First-principles data

GAM predicts that the V(Si)^× defect in Ta5Si3N in P63/mcm (36-site supercell) has a DOS within ~0.4 eV of E_F of 0.417 states/eV per atom.
MACE-MPA-0 (machine-learned potential) predicts that FeNi5W2 in I4/mmm has a Hill-averaged shear modulus G_H of 90.53 GPa, a Young's modulus E in the Hill approximation of 240.3 GPa, a maximum zone-centre phonon frequency ω_max of the modelled cell of 258.6 cm^-1, a Poisson's ratio (Voigt–Reuss–Hill average) of 0.327, a speed of sound (longitudinal, polycrystalline) of 5.315 km/s and an aggregate shear-wave velocity V_S of 2.695 km/s.
HSE06 gives a (100) slab of MoPt2 in Immm (film thickness 9.6 Å) a computed energy gap of 0.00 eV.
HSE06 predicts that a (100) slab of Pb3SSeTe in C2/m (film thickness 6.5 Å) has an E_surf of 0.44 J m-2.
BEEF-vdW gives the V(Hf)^× defect (4-fold site) in a sheet of Hf2S3Te (vs. pure elements, 36 atoms/cell) (remark: doubtful: it includes the strain energy of another functional's geometry) a formation enthalpy of 5.43 eV.
HISS gives a (11-20) slab of Li4SrAs2 in R-3m (film thickness 8.7 Å) a CBM depth below vacuum of 2.31 eV.
HSE12 predicts that a (100) slab of YTaAl in P4/nmm (film thickness 10.1 Å) has an electron work function of 3.49 eV.
HSE06 gives a (10-11) slab of La4Ga2Al in R-3m (film thickness 13.3 Å) an electron work function of 2.68 eV.
PET-OMat-S (machine-learned potential) gives the (10-10) surface of Yb3AuIn3Ge2 in P-62m (6.3 Å film) an E_surf of 0.77 J m-2.
PBEsol gives a (110) slab of In2Ge in Fm-3m (film thickness 7.2 Å) an E_surf of 0.48 J m-2.
PBEsol gives nickel oxalate in P21/c (remark: not the ground state) a highest spin moment of any atom of 1.605 μ_B.
PBEsol predicts that the Hf(Y) defect in LaYO2 in R-3m (substitution level 1/7) has a lattice constant a of 3.816 Å, a c of 19.16 Å, a mean distance between the dopant and its 2 nearest neighbours of 2.010 Å and a relative change in volume per atom of -0.952 %.